Calculated properties

LDA predicts that trigonal Ba2HfS6V in P-3m1, #164 (remark: doubtful: it includes the strain energy of another functional's geometry) has a formation energy per atom of -1.75 eV atom⁻¹. PBE predicts that tetragonal Ga2LuPt in P4/mmm, #123 (remark: doubtful: it includes the strain energy of another functional's geometry) has a formation energy per atom of -0.68 eV atom⁻¹. PBE gives hexagonal AsN4Sc2Ta in P-6m2, #187 a formation energy per atom of -0.97 eV atom⁻¹. r2SCAN predicts that tetragonal MoNbO5 in I4mm, #107 (remark: doubtful: it includes the strain energy of another functional's geometry) has a formation energy per atom of -2.25 eV atom⁻¹.